First-principles data

[r2SCAN meta-GGA] Na2CuPt2O6 (C2/m): formation energy = -1.05 eV/atom